DFT results

compound; space group; functional; remark; formation energy per atom [eV/atom]
TiNb4; C2/m; PET-OMat-S (machine-learned potential); -; 0.01
Lu3ScC2F4; Cm; rVV10; -; -2.47
CaLaTeSe; R3m; HSE; doubtful: it includes the strain energy of another functional's geometry; -1.96
Ca2Mn2Ge2C; C2/m; HSE; doubtful; -0.21
BaMgAl; I4/mmm; TM; -; -0.10
BaSrMgB2O6; Cm; r2SCAN+D3(BJ); -; -3.07
HfV3P2; I4mm; MACE-MPA-0 (machine-learned potential); -; -0.85
Sr2Ag2AsPO8; Amm2; r2SCAN+D3(BJ); doubtful: it includes the strain energy of another functional's geometry; -2.12
ordered Cs0.5Na0.5NbO3; Pm; MACE-MPA-0 (machine-learned potential); -; -2.52
CsRbWF6; P3m1; PET-MAD-S 1.6 (machine-learned potential); -; -2.83
Al4Se3SCl4; P1; vdW-DF-cx; doubtful: it includes the strain energy of another functional's geometry; -1.25
Sr4Pd3PtAs4; C2; r²SCAN; -; -1.11
PbAs2Te4; R-3m; optB88-vdW; -; -0.11
AgTaO3 (silver tantalate); R-3c; r2SCAN+D3(BJ)-ATM; -; -2.24
W2S3Se; Imm2; r²SCAN; -; -0.64
Tl7Sn3; C2/m; GGA-PBEsol; -; 0.00
ordered Ga0.2Al0.8P0.6As0.4; R3m; r²SCAN; -; -0.66
ordered RbBr0.75I0.25; Cmmm; PET-OMAD-S (machine-learned potential); -; -1.78
Ga2Al2BN5; R3m; PET-OMAD-S (machine-learned potential); -; -0.89
Ti2WAl3; Cmmm; PET-MAD-S 1.6 (machine-learned potential); -; -0.31
YZnNiGe2; I-4m2; HSE; doubtful: it includes the strain energy of another functional's geometry; -0.62
HfNbAg; P4/nmm; PET-OMat-S (machine-learned potential); -; -0.09
MnCoIrSn; Pmmm; MS-B86bl; doubtful: it relaxed to a cell whose proportions differ from the given one's by over 8%; -0.20
ordered Cs0.5K0.5F; R-3m; PET-MAD-S 1.6 (machine-learned potential); -; -2.90